Calculated properties

When an In atom (neighbours O at 2.11, 2.15, 2.18, 2.26, 2.27 and 2.51 Å; nearest metal In at 3.16 Å; 5.72 Å from the defect) at an O vacancy holding one H (charge 0; as H on metal; the missing O was bonded to 1 Ga and 2 Zn; nearest metals Zn at 1.8 Å, Ga at 1.9 Å, Zn at 2.0 Å, Zn at 2.7 Å and Zn at 3.3 Å) in amorphous InGaZnO<sub>4</sub> is calculated with r²SCAN (remark: not checked against measurements; a learned potential made the glass; it may ionize in a larger cell; this method's Ga and In couplings were 30 to 70% too small in two measured radicals; the isotropic part lacks core polarization; this form is never the stable one in HSE06), the isotropic hyperfine parameter a for In-115 is 34.4 MHz, the smallest-magnitude principal value of the ¹¹⁵In hyperfine tensor is 34.2 MHz, the middle eigenvalue of the In-115 hyperfine matrix (ordered by magnitude) is 34.3 MHz and the strongest principal hyperfine coupling to the indium-115 nucleus is 34.7 MHz.
We ran HSE06 on r2SCAN geometries on an In atom (neighbours O at 2.03, 2.05, 2.07 and 2.07 Å; nearest metal Ga at 3.15 Å; 4.77 Å from the defect) at an O vacancy (charge +1; the missing O was bonded to 3 Ga; nearest metals Ga at 1.8 Å, Ga at 2.1 Å, Ga at 3.0 Å, Zn at 3.1 Å and Ga at 3.5 Å) in amorphous In-Ga-Zn oxide (In:Ga:Zn = 1:4:1) (remark: not checked against measurements; a learned potential made the glass; this method's Ga and In couplings were 30 to 70% too small in two measured radicals; the isotropic part lacks core polarization; this form is never the stable one in HSE06) and found that its isotropic hyperfine parameter a for In-115 is 168 MHz, its smallest-magnitude principal value of the ¹¹⁵In hyperfine tensor is 165 MHz, its middle eigenvalue of the In-115 hyperfine matrix (ordered by magnitude) is 165 MHz and its strongest principal hyperfine coupling to the indium-115 nucleus is 175 MHz.